{"compound": "SbNbCS", "space_group": "Imm2", "method": "SevenNet-0 (machine-learned potential)", "remark": "doubtful: it relaxed to a cell whose proportions differ from the given one's by over 8%", "formation energy from the elements [eV atom⁻¹]": -0.06}
{"compound": "WSiGe", "space_group": "P4/mmm", "system": "1 + 1 superlattice", "method": "PBE", "V/N [Å³/atom]": 14.5}
{"compound": "FeSeS", "space_group": "P21212", "system": "superlattice, 2/2 stacking", "method": "PBE", "G_VRH [GPa]": 102.3, "polycrystalline Young's modulus (Hill) [GPa]": 241.4, "Poisson's ratio (Voigt–Reuss–Hill average)": 0.180, "aggregate compressional wave velocity V_P [km s⁻¹]": 6.608, "transverse wave speed c_T in a polycrystalline solid [km s⁻¹]": 4.129, "Debye temperature derived from elastic moduli [K]": 544.4}
{"compound": "rock-salt aluminum arsenide", "method": "PBE", "formation energy from the elements [eV atom⁻¹]": -0.21, "experiment": "AlAs (zincblende, F-43m): formation enthalpy = -116.3 kJ/mol (300 K)"}
{"compound": "AuCu2", "space_group": "P-3m1", "method": "PBEsol", "V/N [Å³/atom]": 13.6}
{"compound": "tin(IV) sulfide", "system": "two-dimensional (2D) nanosheet, bilayer, 0° twist, S over deeper-lying S", "method": "HSE06", "VBM depth below vacuum [eV]": 7.32}
{"compound": "BiSbSe3", "system": "two-dimensional (2D) nanosheet, bilayer, 0° twist, Se over deeper-lying Se", "method": "MS2", "remark": "doubtful", "VBM depth below vacuum [eV]": 5.48}
{"compound": "VTeSe", "system": "sheet, two layers, parallel, Se over a hollow", "method": "vdW-DF", "magnetization M [μB per atom]": 0.29}
{"compound": "Pb2Si2CGe3", "space_group": "Pmm2", "method": "SCAN", "theoretical E_g [eV]": 0.00}
{"compound": "indium gallium selenide (In2GaSe4)", "system": "two-dimensional (2D) nanosheet, double layer, interlayer rotation 180°, Se at the In top site", "method": "rev-vdW-DF2", "N(E) within ~0.2 eV of E_F [states/eV per atom]": 0.442}
{"compound": "Ga2SbAs", "space_group": "Pmn21", "system": "superlattice, 2/2 stacking", "method": "PBE", "mean separation ⟨d⟩ between arsenic and its 4 closest neighbors [Å]": 2.525}
{"compound": "Cu2MnSnSe2S2", "space_group": "P-421m", "system": "superlattice, 2/2 stacking", "method": "PBE", "formation energy from the elements [eV atom⁻¹]": -0.37}
{"compound": "ScSbTe3", "system": "two-dimensional (2D) nanosheet, 2L, θ = 180°, Te aligned over a deeper Te atom", "method": "HSE06", "remark": "doubtful: the step to a band edge, which was taken from another method's bands, may not hold here", "conduction band minimum below the vacuum level [eV]": 3.34}
{"compound": "GaSe", "system": "sheet, two layers, turned 180°, Se over a hollow", "method": "r²SCAN+D3(BJ)", "theoretical smallest valence-to-conduction band gap at the same k-point [eV]": 2.053}
{"compound": "titanium mononitride", "space_group": "P63/mmc", "method": "PBE", "ρ [g/cc]": 5.355, "mean nearest-neighbour distance [Å]": 2.127, "a [Å]": 2.941, "c-axis length [Å]": 5.123, "mean separation ⟨d⟩ between titanium and its 6 closest neighbors [Å]": 2.127, "experiment": "TiN (face-centred cubic, Fm-3m): density = 5.4 g/cm³ (298 K)"}
{"compound": "HfTiTaNbN4", "space_group": "P2/m", "system": "superlattice, 1/1 stacking", "method": "PBEsol", "V/N [Å³/atom]": 10.4}
{"compound": "NbVO4", "space_group": "Pmn21", "system": "2 + 2 superlattice", "method": "MACE-MPA-0 (machine-learned potential)", "bulk modulus B_0 [GPa]": 144}
{"compound": "BiSbTe3", "system": "two-dimensional (2D) nanosheet, bilayer, 0° twist, Te over deeper-lying Te", "method": "PBE+D3", "interlayer binding energy of the bilayer [J m-2]": 0.352}
{"compound": "Cd2Hg2S3Se", "space_group": "Pmm2", "system": "superlattice, 2/2 stacking", "method": "PET-OMat-S (machine-learned potential)", "bulk modulus B_0 [GPa]": 49}
{"compound": "MoTe2", "system": "sheet, two layers, turned 180°, Te over Te", "method": "r²SCAN+rVV10", "interlayer binding energy of the bilayer [J m-2]": 0.210}
{"compound": "Ga2TeSe", "system": "two-dimensional (2D) nanosheet, bilayer, parallel stacking, Te over Se", "method": "PBE+D3(BJ)", "interlayer binding energy of the bilayer [J m-2]": 0.192}
{"compound": "magnesium cadmium telluride (MgCdTe2)", "space_group": "P-4m2", "method": "PBEsol", "V/N [Å³/atom]": 33.8}
{"compound": "Li2SrTaNbO7", "space_group": "I4mm", "system": "superlattice, 1/1 stacking", "method": "revPBE", "reciprocal of the direction-averaged inverse hole effective mass [m₀]": 1.614}
{"compound": "tungsten dioxide", "system": "two-dimensional (2D) nanosheet, double layer, interlayer rotation 180°, O at the W top site", "method": "rev-vdW-DF2", "interlayer binding energy of the bilayer [J m-2]": 0.297}